BaGa<sub>2</sub>O<sub>4</sub> [P2<sub>1</sub>, No. 4]
functional: vdW-DF2
electron effective mass m*: 0.37 m_e

RbKP2F8 [C2]
functional: DFT (PBEsol)
electron effective mass m*: 1.72 m_e

BeAg2SiTe4 [I-42m]
functional: DFT (r2SCAN)
electron effective mass m*: 0.29 m_e

YFI2 [P63/mmc]
functional: rVV10
electron effective mass m*: 0.78 m_e

RbCa2TaO5 [Immm]
functional: DFT (PBEsol)
electron effective mass m*: 1.02 m_e

RaNaSF [P4/nmm, No. 129]
functional: DFT (PBEsol)
electron effective mass m*: 0.29 m_e

ordered Sc<sub>0.5</sub>In<sub>0.5</sub>N [Pmn2<sub>1</sub>, No. 31]
functional: TASK
electron effective mass m*: 0.38 m_e

Al<sub>3</sub>Ga<sub>2</sub>Sb<sub>2</sub>As<sub>3</sub> [Cm, No. 8]
functional: DFT (r2SCAN)
electron effective mass m*: 0.27 m_e

Na2AgAsTe4 [I-4]
functional: r²SCAN+D3(BJ)
remark: doubtful
electron effective mass m*: 1.05 m_e

HfSe2BrCl [P1]
functional: r²SCAN+D3(BJ)
remark: doubtful
electron effective mass m*: 1.31 m_e

Pb<sub>2</sub>TiSnO<sub>6</sub> [P4mm, No. 99]
functional: DFT (r2SCAN)
remark: doubtful
electron effective mass m*: 0.84 m_e

Mg<sub>2</sub>SiTe<sub>2</sub>Se<sub>2</sub> [Fmm2, No. 42]
functional: DFT (r2SCAN)
electron effective mass m*: 0.67 m_e